DFT results

crystal & symmetry & theory & volume [Å³ per atom] \\
\hline
Rb2K2AuBr2Cl & P2/m & PET-OMAD-S (machine-learned potential) & 36.8 \\